We ran r²SCAN on AuBe5-type ZrNi5 in F-43m and found that its atomic volume is 12 Å^3/atom.